First-principles data

H2S adsorbed on fluorinated anatase TiO2(001), with 4.7 terminal F per nm² (molecularly adsorbed at 0.78 per nm²) was studied in r²SCAN+rVV10 (remark: the real surface's reconstruction is left out), where its deformation energy of the surface equals 0.61 eV, its deformation energy of the adsorbate equals 0.00 eV, its interaction energy of the deformed adsorbate and surface equals -1.27 eV, its nonlocal dispersion term of the adsorption energy equals -0.21 eV, its zero-point energy change on adsorption equals 0.09 eV and its highest harmonic wavenumber of the adsorbate equals 2614 cm-1.

Within ωB97M-V/SMD//B3LYP-D4 with no outer waters, aqueous [PdCl3(OH)]²⁻ (square planar, singlet) is found to have a Wiberg bond order from Pd to Cl of 0.40 and a Wiberg bond order from Pd to hydroxide of 0.43.

MoO2Cl2 adsorbed on a full inhibitor layer of ethanol (bound by EtOH + OH* → C2H5O* + H2O; 5.4 per nm²) on amorphous Al₂O₃ with 7.2 OH per 100 Å² of surface (1.11 nm² of surface per supercell) was studied in transition-state theory on rev-vdW-DF2//r²SCAN+rVV10 (remark: not checked against measurements; one patch of a glass that a learned potential made; the slab has a lower form; with estimated vibrations), where its log10 of the rate constant of molecular desorption in s⁻¹ (250 °C) equals 12.0.

KNb₄O₅F (space group P4/mmm, No. 123) (r²SCAN geometry) was studied in DFT-PBEsol, where its product ρλ of resistivity and mean free path (constant mean free path, along a) equals 22.7 ×10⁻¹⁶ Ω m², its product ρλ of resistivity and mean free path (constant mean free path, along c) equals 115 ×10⁻¹⁶ Ω m² and its product ρλ of resistivity and mean free path (constant mean free path, from the conductivity's mean over directions) equals 30.9 ×10⁻¹⁶ Ω m².

Within HSE06 (partly with r²SCAN force constants) + T-matrix and Boltzmann transport, beryllium on a lattice site (Be_C) in diamond (C) (defects of charge -2 at 1×10²⁰ cm⁻³, 300 K, single-mode relaxation time approximation, no scattering by free electrons or holes) (remark: the same calculation in r2SCAN missed its lab check on dopants that give free carriers; from a small supercell, whose images affect the defect strongly) is found to have a phonon frequency (below which 50% of the heat is carried) of 8.9 THz and a phonon mean free path (below which 50% of the heat is carried) of 960 nm.

SrH₂ → SrH + H (gas phase) was studied in r²SCAN-D4//ωB97X-D3(BJ) (remark: not checked against measurements), where its bond dissociation energy at 0 K equals 2.35 eV.

gaseous W(CO)(NO) (name: carbonyl(nitrosyl)tungsten) was studied in PBE0-D3(BJ)//ωB97X-D3(BJ) (remark: not checked against measurements), where its vertical ionization energy equals 7.52 eV, its vertical electron affinity equals 1.70 eV, its adiabatic electron affinity equals 1.75 eV and its anion vertical detachment energy equals 1.79 eV.

a regular Si-N bond near the interface of nitrided SiO2 on Si(001) (1.5 Å into the amorphous SiO2 from interface 1, total charge 0, reaction: Si-N + H2O → Si-OH + H-N) was studied in RPBE + transition-state theory with a kT/h prefactor (remark: one path at one site in one model; not checked against measurements), where its log10 of the zero-point-corrected forward rate per second (at 125 °C) equals -0.9, its log10 of the zero-point-corrected forward rate per second (at 400 °C) equals 5.0, its log10 of the zero-point-corrected reverse rate per second (at 125 °C) equals 2.5 and its log10 of the zero-point-corrected reverse rate per second (at 400 °C) equals 7.0.

isolated Mo_ad on Cu(110) (biaxial tension, ε = 3%) was studied in DFT-PBEsol (remark: the same calculation in r2SCAN+rVV10 missed its lab check on metal adatoms; the adatom is metastable, as it's lower once it enters or rearranges the surface), where its adsorption energy from the free atom (negative if bound) equals -3.739 eV.

Within ωB97M-V//ωB97X-D3(BJ), gaseous SnCl(NMe2)2 (name: chlorobis(dimethylamido)tin) (remark: not checked against measurements; a ground state's spin is unsure) is found to have an adiabatic ionization energy of 6.96 eV.

the third transition state in the aqueous cleavage of the Si-N bond of Si(NHSiH3)2F-NHSiH3 (a cluster model of silicon nitride) by H2O2 (keeping its O-O bond) (3 further explicit waters, etchant at 1 mol/L, associative path; at this point: Si-N breaks) was studied in ωB97M-V/SMD//B3LYP-D4, where its Si-N Wiberg bond order (bond to the leaving group) equals 0.17, its intrinsic atomic orbital charge on the central Si equals 1.83 e and its intrinsic atomic orbital charge on the leaving N equals -0.99 e.

a +2 charged peroxide defect (self-trapped holes) in amorphous InGaZnO₄ with a low density of 5.53 g cm⁻³ (on atoms within a few Å of an O site at the VBM, initially bonded to Ga (1.82 Å), Zn (2.03 Å) and In (2.05 Å)) was studied in DFT-r2SCAN (remark: a learned potential made the glass; not checked against measurements, and a related check on crystals missed; one site in one model), where its transition level below conduction band (+2/0) equals 1.31 eV and its transition level above valence band (+2/0) equals 0.15 eV.

Within harmonic transition-state theory on rev-vdW-DF2, Mo(NH)(CO)₂* → Mo(CO)₂* + NH* on the Mo/N-terminated β-Mo₂N(001) surface (remark: this method missed its lab check on barriers; the surface itself rearranges) is found to have a log10 of the backward rate constant in s⁻¹ (300 °C, per site at unit coverages) of 2.7.

the SO₂(OH)⁻ + OH channel of dissociative attachment to H₂SO₄ in the gas phase (parent molecule: sulfuric acid) was studied in r²SCAN-D4//ωB97X-D3(BJ) (remark: not checked against measurements), where its thermochemical threshold energy at 0 K equals 0.64 eV.

Within RPBE on rescaled rev-vdW-DF2 geometries, N in place of one Si atom 5.1 Å below the Si-terminated C49-TiSi2(021) surface (axes a < c < b, N relaxes off the site) (remark: the same calculation in rev-vdW-DF2 missed its lab check on pure metals; the real surface would probably be partly covered by its own adatoms) is found to have a substitution energy (N taken from gaseous NH3 minus 3/2 H2, Si returned to solid Si) of 3.15 eV.

Within rev-vdW-DF2, the reaction CH₃CH(CH₃)NCHCNC(CH₂)CH₃* + O* → CH₃CH(CH₃)NCHCNC(CH₂)CH₂* + OH* on the Ni(111) surface (remark: not checked against measurements) is found to have a reaction energy (each species adsorbed separately) of 0.09 eV.